{"compound": "Cd3SnS2Te2", "space_group": "P3m1", "system": "at 6 GPa", "method": "PET-OMat-S (machine-learned potential)", "V/N [Å3/atom]": 28.7}
{"compound": "SnBaN2", "space_group": "P4/nmm", "method": "DFT (r2SCAN)", "computed Eg [eV]": 0.34}
{"compound": "SiGe", "space_group": "P63/mmc", "method": "MS2", "DOS near EF (about ±0.2 eV) [states/eV per atom]": 0.330, "average electron speed at the Fermi level [10⁵ m/s]": 12.00, "ΔE relative to the ZB phase [meV/atom]": 414.9}
{"compound": "ordered Mg0.4Zn0.2Cd0.4O", "space_group": "Imm2", "method": "MACE-MPA-0 (machine-learned potential)", "polycrystalline shear modulus in the Voigt-Reuss-Hill approximation [GPa]": 31.32, "E_Hill [GPa]": 84.92, "highest Gamma-point phonon wavenumber of the calculated cell [1/cm]": 526.7, "ΔH_mix relative to Mg2Zn3O5 (Imm2) and Mg2Cd3O5 (Imm2) [meV/atom]": 0.951, "VRH Poisson's ratio": 0.356, "polycrystalline longitudinal elastic wave velocity vl [km/s]": 5.302}
{"compound": "InMg3Ni2Rh2", "space_group": "Fmmm", "method": "hybrid DFT (HSE06)", "computed Eg [eV]": 0.00}
{"compound": "PtIrNiCr", "space_group": "Pmmm", "method": "HISS", "net magnetization [μB/atom]": 1.15}
{"compound": "CaYSi2", "space_group": "Amm2", "method": "BEEF-vdW", "formation energy [eV/atom]": -0.63}
{"compound": "AuPtLaAg", "space_group": "R3m", "method": "DFT-PBEsol", "lowest optical phonon frequency at Γ (imaginary shown as negative) [1/cm]": 53.65, "ρph(300 K) in the ab plane [micro-ohm cm]": 17.30, "phonon-limited resistivity along the c axis at room temperature [micro-ohm cm]": 52.84, "λe-ph": 0.376, "electron mean free path λ (300 K) [nm]": 7.881}